Simulation summary

At the r2SCAN+rVV10 level, Lu-substituted wurtzite AlN (16.7% cation-site substitution) (uniform switching path through layered-hexagonal, (0001) film, ε_biax = -3%, one quasirandom Al40Lu8N48 cell) shows a mean travel of the anions relative to the cations of 1.285 Å and an effective charge of an anion over its travel of -2.90 e.

According to BEEF-vdW on rev-vdW-DF2 geometries, an ordered monolayer of the thiol C12H26S (R-SH → RS* + ½ H2, R = dodecyl) on bare Cu(100) (3.94 molecules per nm², 1 per cell) (remark: this kind of calculation missed its lab check; without the metal adatoms that real thiolates bind; such changes were mostly too negative) has a change in work function on coating of -1.34 eV.

According to r2SCAN+rVV10, O2 on the bare cobalt (0001) surface (1.19 intact molecules per nm²) (remark: a lower site may have been missed; at best metastable, as a reacted form is lower in r2SCAN+rVV10) has a shortest bond from adsorbate O to surface Co of 1.78 Å and a largest change in O-O bond length on adsorption of 0.289 Å.

At the r²SCAN level, AlN (wurtzite), B content 8.33% of all cation sites, B in alternate (0001) layers only (stress-free Al44B4N48 supercell, coherent polarization reversal via the layered hexagonal structure) shows a spontaneous polarization (half the charge switched along c) of 138.9 μC/cm².

At the HSE06 level, Ca/Sn co-substituted wurtzite GaN with cation-site fractions of 16.7% Ca and 16.7% Sn (0 GPa, Ga32Ca8Sn8N48 quasirandom supercell, single configuration, one polar domain) (remark: not checked against measurements) shows a piezoelectric constant e33 of 1.02 C/m², a piezoelectric constant e31 of -0.48 C/m², a piezoelectric constant e15 of -0.32 C/m² and a piezoelectric constant e31,f of a clamped film of -0.86 C/m².

At the optB88-vdW//r2SCAN+rVV10 level, MoCl5 adsorbed on a full inhibitor layer of HCOOH (bound by HCOOH + OH* → CHO2* + H2O; 4.1 per nm²) on a-SiO2 with a surface OH coverage of 4.1 per nm² (cell footprint 1.45 nm²) (remark: not checked against measurements; one patch of a glass that a learned potential made; the slab has a lower form) shows a molecular adsorption energy (negative if bound) of -1.03 eV.

According to B2GP-PLYP-D3(BJ)//ωB97X-D3(BJ), the electron-induced heterolytic cleavage NH2OH → HONH⁺ + H⁻ in the gas phase (parent molecule: hydroxylamine) (remark: not checked against measurements) has a thermochemical threshold energy at 0 K of 12.54 eV.

According to r²SCAN, Ca_Hf–H_i in monoclinic HfO2 (charge -1, C1 symmetry, local vibrational mode: the 2nd highest of 3, a bend or wag of H across its bond to O) has a share of the mode's kinetic energy (on the defect's H) of 0.97.

At the r²SCAN level, an O atom (neighbours Zn at 1.82 Å (which has 3 O), In at 2.10 Å (5 O), In at 2.23 Å (5 O); 3.91 Å from the defect) at an O vacancy (charge 0; the missing O was bonded to 3 In and 1 Ga; nearest metals In at 2.0 Å, Ga at 2.0 Å, In at 2.2 Å, In at 2.5 Å and Zn at 3.5 Å) in amorphous InGaZnO4 of low density (4.75 g/cm³) (remark: not checked against measurements; a learned potential made the glass; with the core hole its sign may differ) shows an initial-state O 1s binding-energy shift (relative to its element's mean in the defect-free film) of -0.66 eV and an initial-state O 1s binding-energy shift (relative to the same atom without the defect) of -0.31 eV.

At the rev-vdW-DF2 level, CH3CH2CH3 adsorbed on Si-terminated IrSi(011) (axes b < a < c) (remark: this method missed its lab check on binding energies) shows a harmonic free energy of adsorption at 10 Pa (200 °C) of 0.71 eV, a harmonic free energy of adsorption at 10 Pa (300 °C) of 0.93 eV and a harmonic free energy of adsorption at 10 Pa (400 °C) of 1.14 eV.

At the optB88-vdW//rev-vdW-DF2 level, CH2C(C)O/Rh(111) (remark: the same calculation in rev-vdW-DF2 missed its lab check) shows a formation energy (against CH4(g), H2O(g) and H2(g)) of 3.81 eV.

At the r²SCAN level, Cl substituting for Si at the metastable form of the coincidence interface of Si-terminated NiSi2(111) with O-terminated α-quartz SiO2(0001) (substituting for Si 1.2 Å from the interface plane, one solute atom per 0.88 nm², matched at 7:4 surface cells, rotated by 19.1°, SiO2 strained by 2.4% and 2.4%) (remark: not checked against measurements; an idealized interface, with no sites tried inside the SiO2; the partner has distorted; the clean interface may be only metastable; the solute relaxes over 1 Å off that site) shows a segregation energy from a substitutional site in bulk NiSi2 (negative if bound) of -2.27 eV.

At the rev-vdW-DF2 level, outward diffusive transport of F at the mixed Al–Ir termination of IrAl(110) (2.0 × 10¹⁴ F atoms/cm², migration from the most favorable site 2.15–4.3 Å deep to the most favorable one no deeper than 2.15 Å) (remark: not checked against measurements) shows an overall barrier (without zero-point energy) of 0.02 eV, a zero-point correction to the barrier of -0.01 eV and a rate prefactor (300 °C) of 5.5e+12 s⁻¹.

According to HSE06 on r2SCAN geometries, SiGe (F-43m) with Ga on 3.7% of the Si sites (8.7×10²⁰ cm⁻³) (ordered alloy, periodic array of neutral dopants, at the undoped r2SCAN lattice, no spin-orbit coupling) (remark: not checked against measurements) has a dopant scattering potential for holes (rms matrix element times cell volume, between states 0.65 Å⁻¹ apart and 0.43 eV from the band edge) of 50 eV Å³.

According to ωB97M-V//ωB97X-D3(BJ), the gas-phase reaction HfCp2Cl2 + Si(NH2)3 → HfCp2Cl + SiCl(NH2)3 (second reactant: a molecular model of a K centre, which is a threefold Si with an unpaired electron; surface modeled: silicon nitride) (remark: not checked against measurements; strong spin-orbit coupling is left out) has a reaction enthalpy at 298 K of -54.7 kJ/mol, a Gibbs energy of reaction at 100 °C and 1 bar of -56.4 kJ/mol, a Gibbs energy of reaction at 200 °C and 1 bar of -56.8 kJ/mol, a Gibbs energy of reaction at 300 °C and 1 bar of -57.2 kJ/mol and a Gibbs energy of reaction at 400 °C and 1 bar of -57.6 kJ/mol.

According to PBE0-D3(BJ)//ωB97X-D3(BJ), dissociative electron attachment to gas-phase GeCl2(THF) yielding Cl and GeCl(THF)⁻ as a loosely bound ion–neutral complex (thf: tetrahydrofuran) (remark: not checked against measurements) has a thermochemical threshold energy at 0 K of 3.20 eV.

According to DD-r2SCAN, Ar_i in 4H-SiC (at the energy minimum of the migration path) (remark: not checked against measurements) has a relaxation volume (charge 0) of 19.8 Å³.

According to ωB97M-V//ωB97X-D3(BJ), the PF3⁻ + Fe(PF3)2 fragmentation channel of gas-phase Fe(PF3)3⁻ (remark: not checked against measurements; a ground state's spin is unsure) has a dissociation energy at 0 K of 3.67 eV.

According to r2SCAN on PBEsol geometries, anti-site disordering in Mo3Si (Pm-3n) (degree of long-range order η = 0.75, 1 for perfect order, 0 for a random alloy) has a rough share of the projected density of states at the Fermi level (on Si) of 2 % and a rough share of the projected density of states at the Fermi level (on Mo) of 98 %.

According to transition-state theory on rev-vdW-DF2//r2SCAN+rVV10, the reaction Ga (adatom) + In (top layer) → Ga (top layer) + In (adatom) (an adatom's exchange into the top layer) on bare InN(10-10) surface (cell cross-section 1.61 nm² parallel to the surface) (remark: not checked against measurements) has a log10 of the rate constant of crossing the barrier in s⁻¹ (400 °C) of 3.0, a log10 of the rate constant of crossing the barrier in s⁻¹ (550 °C) of 4.6 and a log10 of the rate constant of crossing the barrier in s⁻¹ (700 °C) of 5.7.

At the PBEsol level, tetragonal (P42/nmc) ZrO2 with Nb on 3.12% of the cation sites and N on 1.56% of the anion sites (stress-free, one quasi-random Zr31NbO63N cell) (remark: the same calculation in r2SCAN+rVV10 missed its lab check) shows a mean static permittivity (at fixed strain) of 51.9, a lowest principal static permittivity (at fixed strain) of 19.9, a middle principal static permittivity (at fixed strain) of 67.2 and a highest principal static permittivity (at fixed strain) of 68.6.

At the rev-vdW-DF2 level, the band of the Si-H stretch of SiH3 bonded to C (the lower in wavenumber of 2 such; 2 modes per cell) at the reacting site after the step SiH4(g) → SiH3* + H* (at the two atoms of one dimer (bare Si and bare C)) on bare Si(001)-2×1 (cell covering 2.4 square nanometres) (remark: the product may have lower forms) shows a mean length of the stretching bonds of 1.499 Å.

At the HSE06 on r2SCAN+rVV10 geometries level, 2H-WS2 (space group P63/mmc) doped with 2.3×10²¹ cm⁻³ bromine occupying 6.25% of the sulfur sites (layered bulk, neutral dopants in a periodic supercell, undoped r2SCAN+rVV10 lattice parameters, without SOC) (remark: not checked against measurements) shows an energy of the conduction valley at 0.25 of the way from K to H relative to the band edge (undoped host) of 0.125 eV and a change on doping in the energy of the conduction valley at 0.25 of the way from K to H relative to the band edge of 0.342 eV.

According to PBEsol + harmonic transition-state theory on rescaled r2SCAN geometries and vibrations, O_i diffusion in Ti (P63/mmc) (slowest diffusion direction, almost isotropic) (remark: the same calculation in r2SCAN missed its lab check on diffusivities) has a log10 of the diffusivity in m²/s (100 °C) of -35.8, a log10 of the diffusivity in m²/s (400 °C) of -22.6, a log10 of the diffusivity in m²/s (800 °C) of -16.4, an activation energy of diffusion (Arrhenius slope at 400 °C) of 2.20 eV and a log10 of the diffusion prefactor D0 in m²/s (400 °C) of -6.1.